Calculations on the (10-10) facet of NiAuIn2 in P-3m1, No. 164 (14.4 Å film) with r²SCAN yield an E_vac − E_F of 4.01 eV.

Calculations on the (0001) surface of MoRu2 in P63/mmc (13.0 Å film) with LDA yield an E_vac − E_F of 4.98 eV.

With r²SCAN, we obtain for the (110) surface of CoCu8 in I4/mmm (10.6 Å film) an E_vac − E_F of 4.60 eV.

Calculations on the (10-11) facet of ScCr6Ge6 in P6/mmm, No. 191 (7.6 Å film) with BEEF-vdW (remark: doubtful: the cells may be in different spin or electronic states, so their differences needn't come from the stated change) yield an E_vac − E_F of 4.67 eV.